PBE run on WCoSi (space group P3112) finished: DOS within ~0.2 eV of EF = 0.758 states/eV per atom